DFT results

Compound & System & Functional & Shortest bond from adsorbate C to surface Ir [Å] & Shortest bond from adsorbate O to surface Ir [Å] & Longest C-H bond length within the adsorbate [Å] & C-C bond length within the adsorbate [Å] & C-O bond length within the adsorbate [Å] & O-H bond length within the adsorbate [Å] \\
\hline
CH2CH2OH adsorbed on Ir(111) precovered with 1.9 (MeCp) per nm² & 1.61 nm² cell & rev-vdW-DF2 & 2.12 & 2.30 & 1.11 & 1.51 & 1.46 & 0.99 \\